DFT results

Ag2LaZn in R-3m, (10-10) face, 7.9 Å thin film
functional: DFT-r2SCAN
work function: 3.27 eV